{"formula": "a-InGaZnO₄ at a low density of 5.53 g/cm³", "case": "O atom (bonded to 1 In and 2 Ga; 2.74 Å from the defect) at interstitial H (charge -1; as a hydroxyl; nearest metals Ga at 2.3 Å, Ga at 2.4 Å, Ga at 3.0 Å, Ga at 3.0 Å and Ga at 3.1 Å)", "xc": "r2SCAN", "remark": "such values missed their lab check; a learned potential made the glass; metals trap two of the electrons, and in HSE06 such forms are almost never as stable as charge +1; includes a lasting rearrangement of the glass", "¹⁷O C_Q [MHz]": 5.26, "quadrupole asymmetry parameter η": 0.48}